Computed values

When Si–O bond cleavage in Si(OH)F$_{2}$-OSiH$_{3}$ (a cluster model of SiO$_{2}$) by aqueous F⁻ in the presence of NH$_{4}$⁺ (explicit solvation by 3 extra waters, 1 molar etchant in preassociated form, associative channel) is calculated with ωB97M-V/C-PCM//B3LYP-D4 (remark: this method missed its lab check; the vibrations don't confirm a saddle), the free energy of the Si–O bond-breaking transition state TS4 relative to the isolated reactants at 25 °C is 30.1 kJ mol⁻¹.

When the gas-phase dissociation MgHEt⁻ → MgEt + H⁻ is calculated with ωB97M-V//ωB97X-D3(BJ) (remark: not checked against measurements; the ion is at best metastable), the ΔE of dissociation at 0 K is 2.24 eV.

When SiF$_{2}$CH$_{3}$(ads) → CH$_{3}$(ads) + SiF$_{2}$(ads) on δ-Ni$_{2}$Si(100) with Ni termination, axes b < a < c is calculated with RPBE//rev-vdW-DF2 (remark: no saddle was found on the path), the activation energy along the proposed path, from the adsorbed reactant is 0.56 eV.

When AlN, layered hexagonal, buckling suppressed by constraint, Gd dopant on 41.7% of cation sites (zero external stress, random alloy modelled by one Al$_{28}$Gd$_{20}$N$_{48}$ SQS) is calculated with PBEsol (remark: the same calculation in HSE06 missed its lab check; 4f levels left out), the theoretical electronic band gap (counting any defect levels) is 1.1 eV.

When the O-site Cl dopant in a-InGaZnO$_{4}$ (four-coordinate oxygen site, bonds of 2.06, 2.21 and 2.24 Å to In and 2.16 Å to Zn before the defect is introduced) is calculated with DD-PBE0 (remark: a learned potential made the glass; not checked against measurements; one site in one model; includes a lasting rearrangement of the glass), the V_O filling energy per ½Cl$_{2}$ (charge 0 vacant, +1 occupied, ε$_{F}$ at the CBM, negative if energy is released) is -0.97 eV and the V_O filling energy per ½Cl$_{2}$ (charge +2 vacant, +1 occupied, ε$_{F}$ at the CBM, negative if energy is released) is -2.81 eV.

When an isolated pair of neutral Mg and Sb atoms (lowest electronic state found, head-on collision, by centre-of-mass energy) is calculated with scalar-relativistic CCSD(T) (remark: not checked against measurements), the closest-approach distance at 1 eV is 2.153 Å, the closest-approach distance at 3 eV is 1.955 Å, the closest-approach distance at 10 eV is 1.645 Å, the closest-approach distance at 30 eV is 1.322 Å, the closest-approach distance at 100 eV is 1.013 Å and the closest-approach distance at 300 eV is 0.776 Å.

We ran r2SCAN on the B–B complex (B$_{\mathrm{Si}}$–B$_{\mathrm{Si}}$) in 4H-SiC (polytype 4H, defect charge 0, Si position with 4-fold C coordination at 1.89-1.90 Å) (remark: such values missed their lab check) and found that its initial-state C 1s BE shift vs. pristine bulk (one atom, 4.0 Å from defect center) is 0.17 eV, its initial-state Si 2p BE shift vs. pristine bulk (one atom, 4.4 Å from defect center) is 0.15 eV and its initial-state C 1s BE shift vs. pristine bulk (one atom, 6.1 Å from defect center) is 0.23 eV.

We ran B2GP-PLYP-D3(BJ)//ωB97X-D3(BJ) on the gas-phase reaction e + GaH → Ga⁺ + H + 2e (remark: not checked against measurements) and found that its thermochemical threshold at 0 K is 8.66 eV.

We ran rev-vdW-DF2//r2SCAN+rVV10 on the etch step ClF3(g) → ClF2 (near the surface, with no covalent bond to it) + F (on 1 S), where the ClF2 is held as an anion (ClF3 breaking its Cl-F bond) on monolayer MoS2 (lateral cell area of 1.40 nm²) (remark: not checked against measurements) and found that its adsorption energy E$_{ads}$ prior to reaction, with negative values for exothermic adsorption is -0.38 eV and its reaction energy relative to the separated reactants is -0.44 eV.

We ran PBEsol on TiO$_{2}$ (anatase, 8 f.u.) with 1 of the Ti sites occupied by Be and 1 of the O sites vacant (most stable arrangement identified, P1 cell fully relaxed at 0 GPa, ideal anatase axis convention with a ≤ b) (remark: not checked against measurements; an anion lies between two sites, so this means little; includes local shifts around the defects) and found that its average polar displacement of Ti along a is 0.009 Å, its average Ti polar off-centering along b is 0.029 Å, its average polar displacement of Ti along c is 0.062 Å and its ionic polarisation (point-charge model, formal valences) is 14.3 μC/cm2.

We ran PBEsol ΔSCF on r2SCAN+rVV10 geometries on an Al atom (in Al2Cl5; bonded to 3 Cl, and to 3 Cu of the surface; one of 2 alike) of reacted Al2Cl6 (split into Al2Cl5 (on Cu) and Cl (on Cu)) on bare Cu(111) (coverage 1.14 per nm²) (remark: not checked against measurements; other products may be lower) and found that its shift in Al 2p3/2 core ionisation energy (binding energy plus adsorbate-free surface work function) relative to aluminum attached to 4 Cl in Al$_{2}$Cl$_{6}$ gas is -3.42 eV.

When the band of the O-H stretch of hydrogen-bonded OH bonded to Si (the 2nd highest in wavenumber of 3 such; one mode per cell) at the reacting site after the step O-H* + Si(nPr)(OMe)3 → O-Si(nPr)(OMe)2* + MeOH on low-cristobalite SiO$_{2}$(101) (single-silanol coverage: 4.9 nm⁻²) (lateral cell size 1.6 nm²) is calculated with r2SCAN+rVV10 (remark: not checked against measurements; the product may have lower forms), the infrared intensity I$_{⊥}$ (per cell, field perpendicular to the surface plane) is 130 km/mol.

We ran PBE0-D3(BJ) on gaseous ZrCl4(PMe3) and found that its μ is 6.43 D, its E$_{HOMO}$ is -7.62 eV, its theoretical E$_{LUMO}$ − E$_{HOMO}$ is 5.39 eV, its zero point energy is 313.5 kJ mol⁻¹, its standard molar entropy at 298 K is 521 J/(mol K) and its strongest infrared absorption peak, harmonic wavenumber is 393 1/cm.

When a Zn atom (bonded to 5 O at 1.92 to 2.38 Å) in amorphous 4:2:3 indium-gallium-zinc oxide (non-defective cell, melt-quench realization 6) is calculated with HSE06 on r2SCAN geometries (remark: such values missed their lab check; a learned potential made the glass), the ⁶⁷Zn C_Q is -14.0 MHz.

We ran r2SCAN with half a core hole on an O atom (of a hydroxyl; neighbours In at 2.19 Å (which has 6 O), In at 2.29 Å (6 O), In at 2.33 Å (6 O); H at 0.992 Å; 0.99 Å from the defect) at interstitial H (charge +1; as a hydroxyl; nearest metals In at 2.7 Å, In at 2.8 Å, In at 2.8 Å, In at 3.0 Å and In at 3.0 Å) in a-In-Ga-O (cation ratio In:Ga = 3:1) (smeared by 1 eV, energy axis anchored to the peak position measured for ZnO) (remark: such values missed their lab check; a learned potential made the glass; includes a lasting rearrangement of the glass) and found that its O K-edge absorption onset at a cross section of 0.25 Mb is 532.54 eV, its E$_{centroid}$ (O K-edge XAS, 528–548 eV) is 539.81 eV, its O K-edge NEXAFS peak position (1st of 2) is 534.5 eV and its energy of the 2nd of 2 maxima in the oxygen K-edge X-ray absorption spectrum is 540.1 eV.

We ran r2SCAN+rVV10 on a freestanding (111)-oriented HfO$_{2}$ thin film 8 cation layers thick, cut from the ferroelectric orthorhombic Pca2_1 phase (polar axis along c, 4 O per surface replaced by 2 F each, per 45 Å² cell) (remark: not checked against measurements) and found that its mean bond length of F bound to 2 cations (inside the film) is 2.13 Å and its mean Bader charge of F bound to 2 cations (inside the film) is -0.78 e.

We ran scalar-relativistic PBE0 on the isolated neutral He–La diatomic system (lowest-lying state found, central collision (b = 0), energy in the centre-of-mass frame) (remark: not checked against measurements) and found that its closest-approach distance at 1000 eV is 0.295 Å and its closest-approach distance at 3000 eV is 0.1725 Å.

When tricarbonyl(1,3-cyclohexadiene)ruthenium adsorbed on Si(100)-(2×1), with one H on each dimer atom (1.18 nm² cell, gas at 10 Pa) is calculated with transition-state theory on optB88-vdW//r2SCAN+rVV10 (remark: not checked against measurements), the lg θ$_{eq}$ for molecular adsorption at 250 °C, with no reactions considered is -8.3.

When an ordered monolayer of the phosphonic acid C6H7O3P (R-PO(OH)2 → RPO3H* + ½ H2, R = phenyl) on bare Ru(0001) (3.17 molecules per nm², 1 per cell) is calculated with optB88-vdW on rev-vdW-DF2 geometries (remark: not checked against measurements), the average reaction energy per adsorbate (uncoated surface and gas as reference, negative = favourable) is -2.45 eV.

We ran PBE0-D3(BJ) on r2SCAN+rVV10 geometries on the reaction Ti-O + H2O → Ti-OH + H-O of one molecule with one Ti-O bond in amorphous TiSi$_{2}$O$_{6}$ network (local environment of one typical 1.8 Å bond: 5 O around the attacked Ti, 1 Si and 1 Ti on the leaving O, whose remaining bond makes 123° with that bond) (remark: barely checked against measurements; a learned potential made the glass; probably about 0.2 eV too low, to judge by coupled cluster on molecules; the search is unsure in glasses with a metal; the attacked bond doesn't fully break; a higher saddle may lie on the way) and found that its transition-state energy relative to the gas-phase molecule and pristine glass is 0.59 eV.

We ran B2GP-PLYP-D3(BJ)//ωB97X-D3(BJ) on the gas-phase dissociative electron attachment e⁻ + SnMe3(NHtBu) → SnMe3⁻ + NHtBu (remark: not checked against measurements) and found that its thermochemical threshold at 0 K is 1.53 eV.

We ran HSE06 on r2SCAN geometries on an O atom (bonded to 3 In and 1 Zn; 2.93 Å from the defect) at an O vacancy holding one H (charge +1; as H on metal; the missing O was bonded to 2 In and 1 Ga; nearest metals Ga at 1.6 Å, In at 2.2 Å, In at 2.6 Å, In at 3.2 Å and In at 3.6 Å) in amorphous In-Ga-Zn oxide (In:Ga:Zn = 3:1:1) (remark: such values missed their lab check; a learned potential made the glass; the sign means little, as η is near 1) and found that its electric quadrupole coupling constant C_Q of the O-17 nucleus is 2.56 MHz.

When tricarbonyl(trimethylenemethane)ruthenium adsorbed on a full inhibitor layer of benzoic acid (bound by PhCOOH + NH2* → C7H5O2* + NH3; 4.3 per nm²) on non-crystalline Si$_{3}$N$_{4}$ with 4.3 surface NH$_{2}$ and 4.3 surface NH per square nanometer (1.16 nm² periodic slab, gas held at 10 Pa) is calculated with transition-state theory on r2SCAN+rVV10 (remark: not checked against measurements; one patch of a glass that a learned potential made; the slab has a lower form; with estimated vibrations), the lg θ$_{eq}$ for molecular adsorption at 250 °C, with no reactions considered is -9.8.

When TaNCl3 adsorbed on N-terminated ε-TaN(10-11) is calculated with r2SCAN+rVV10//rev-vdW-DF2 (remark: the same calculation in rev-vdW-DF2 missed its lab check), the E$_{form}$ using solid Ta and HCl, NH$_{3}$ and H$_{2}$ gases as references is -7.67 eV.

We ran scalar-relativistic r2SCAN on the isolated neutral Rh–Pt diatomic system (spin treatment: unrestricted, state: lowest found) and found that its ⟨S²⟩ value at R = 0.4 Å is 8.76, its ⟨S²⟩ value at R = 0.45 Å is 4.02, its ⟨S²⟩ value at R = 0.5 Å is 0.75, its ⟨S²⟩ value at R = 0.6 Å is 3.76, its ⟨S²⟩ value at R = 0.7 Å is 3.76 and its ⟨S²⟩ value at R = 0.8 Å is 3.76.

We ran PBEsol ΔSCF on r2SCAN+rVV10 geometries on an O atom (in Cl2MoO2; bonded to Mo, and to 3 Al of the surface; one of 2 alike) of reacted MoO2Cl2 (split into ClMo (on Al), 2 × O (on Al) and Cl (on Al)) on uncovered (111) face of aluminum (adsorbate coverage of 0.91 per nm²) (remark: its lab check passed, but had no case like this; other products may be lower) and found that its O 1s XPS peak position on a Fermi-referenced binding-energy scale calibrated with one measured line is 531.36 eV.

We ran r2SCAN+rVV10//rev-vdW-DF2 on SiHF(a) → SiH(a) + F(a) on the Si-terminated (111) face of NiSi$_{2}$ (remark: the same calculation in rev-vdW-DF2 missed its lab check) and found that its E$_{TS}$ − E$_{IS}$, with the adsorbed reactant as initial state is 0.61 eV.

We ran r2SCAN on Ge-substituted ZrO$_{2}$ with the tetragonal P42/nmc structure and an Ge cation fraction of 6.25% (-1% biaxial strain relative to the polar phase's (001) plane, lowest-energy orientation for this phase, one Zr$_{30}$Ge$_{2}$O$_{64}$ SQS cell) (remark: not checked against measurements) and found that its tr(ε$_{∞}$)/3 is 4.99.

We ran r2SCAN on Y-doped wurtzite Al$_{0.75}$Sc$_{0.25}$N with Y on 12.5% of cation sites (zero external stress, random alloy modelled by one Al$_{30}$Sc$_{12}$Y$_{6}$N$_{48}$ SQS) (remark: the same calculation in r2SCAN+rVV10 missed its lab check) and found that its electromechanical coupling factor kt² is 19.3 %.

When an O atom (bonded to 1 Ga at 1.89 Å, 1 Zn at 2.19 Å and 2 In at 2.22 to 2.25 Å; 6.9 Å into the amorphous InGaZnO4 from the interface) in a stack of amorphous InGaZnO$_{4}$ with an amorphous SiO$_{2}$ overlayer (model #2) is calculated with HSE06 (remark: one small model of the interface), the ground-state intrinsic atomic orbital charge q$_{IAO}$ of O is -0.90 e.

We ran RPBE//rev-vdW-DF2 on NH$_{2}$CH$_{2}$CH$_{2}$NH(ads) on NiAl(110) with Al/Ni termination (remark: the same calculation in rev-vdW-DF2 missed its lab check) and found that its ΔE$_{f}$ (vs. NH$_{3}$(g), CH$_{4}$(g), H$_{2}$(g)) is 2.69 eV.

When Si in an interstitial position in cubic Y$_{2}$O$_{3}$ is calculated with DD-RSH-CAM (remark: a lower state may be missing; a charge may not be stable; this method missed its lab check on levels), the ZPL for capture of a valence-band hole (initial charge state +3) is 4.85 eV, the relaxation energy E$_{rel}$ (hole capture, initial charge +3) is 1.08 eV, the average phonon energy for hole capture in charge state +3 is 55 meV, the lower bound on the Huang–Rhys factor S for hole capture in charge state +3 is 19.8, the classical energy barrier for hole capture by multiphonon emission at charge +3 is 3.29 eV and the emission peak energy for radiative hole capture in charge state +3 is 3.77 eV.